DFT results

Q: What does r2SCAN meta-GGA give for carbon solute at the Σ11[1-10](113) symmetrical tilt grain boundary in face-centered cubic rhodium (most favorable interstitial site, 1 solute per 0.84 nm² of boundary) (remark: this method missed its lab check)?
A: The solute segregation energy, referenced to an interstitial site in bulk Rh (negative values favour segregation) is -0.30 eV.

Task: estimate the RPBE result for O at the Rh(111)/3C-SiC(111) coincidence interface with Si-terminated SiC (1 solute per 0.75 nm², 4:3 surface unit cell match, twist angle 30°, SiC strain 0.7% and 0.7%) (remark: not checked against measurements; an idealized interface, with no sites tried inside the SiC).
Answer: ΔE<sub>seg</sub> for the lowest-energy segregation site, bulk Rh interstitial reference (negative = attractive) -1.85 eV